Calculated properties

Calculations on Ca2YSe3 (P-3m1) with r2SCAN+rVV10 yield an interband imaginary permittivity ε″ at 0.5 eV of 0.01, an interband imaginary permittivity ε″ at 0.75 eV of 0.03, an interband imaginary permittivity ε″ at 1 eV of 13, an interband imaginary permittivity ε″ at 1.25 eV of 7.7, an interband imaginary permittivity ε″ at 1.5 eV of 2.9 and an interband imaginary permittivity ε″ at 2 eV of 0.70. Calculations on Pt5TiMg4 (P4/mmm) with r²SCAN yield an electric field gradient Vzz at Ti of 0.61 ×10²¹ V/m², an EFG asymmetry parameter η at the Ti site of 0.00, a Ti quadrupolar coupling magnitude of 3.65 MHz and a highest NQR transition frequency for Ti of 0.782 MHz. With r²SCAN, we obtain for LaCuGa (C2/m) a CIELAB lightness of 79, an a* coordinate in CIELAB color space of -1, a color parameter b* of 0.00 and a colour coordinate C* (CIELAB) of 1. Calculations on CrScN2 (R-3m) with r²SCAN yield a maximum sphere-projected spin moment of 2.31 μB. With r²SCAN, we obtain for Ga5Co4Fe (P4/mmm) a saturation magnetization of 0.003 T and a spin polarisation at the Fermi level of -2 %. Calculations on tetragonal NbCeO4 with r2SCAN+U yield a saturation magnetization of 0.14 T. Calculations on Zn2InGa2 (P4/mbm) with r²SCAN yield a volume-normalised absorption cross-section of a small spherical particle in water over 400–700 nm of 2.3 μm²/μm³ and a volume-normalised absorption cross-section of a small spherical particle in water over 700–1350 nm of 0.50 μm²/μm³. Calculations on AuCu2AsSe4 (I-42m) with r²SCAN yield an interband imaginary permittivity ε″ at 3 eV of 7.8 and an interband imaginary permittivity ε″ at 5 eV of 4.6. With r2SCAN+rVV10, we obtain for Y2K3SbTe6 (C2/m) a conduction-band effective mass of 1.50 m0. Calculations on AlBiO3 (I4/mcm) with r²SCAN yield a mean Bader basin volume V_Bader of Bi of 15.7 Å^3, a mean Bader basin volume V_Bader of Al of 3.1 Å^3 and a mean Bader basin volume V_Bader of O of 11.6 Å^3. With r2SCAN+U+rVV10 shifted to the HSE06 gap, we obtain for Cr2Tl3RbCl9 (P-3m1) a calculated blueshift of the absorption onset from the bandgap of 0.02 eV, a photon energy at which the direct absorption coefficient reaches 10 μm⁻¹ of 0.64 eV, a direct absorption coefficient at 589 nm of 0.13 per μm and an ideal PCE at 0.5 μm absorber thickness (direct transitions only) of 12.5 %. Calculations on Ta6NiRu (Pm-3) with r²SCAN yield a CIELAB lightness of 85, an a* coordinate in CIELAB color space of 1, a color parameter b* of 1 and a colour coordinate C* (CIELAB) of 1.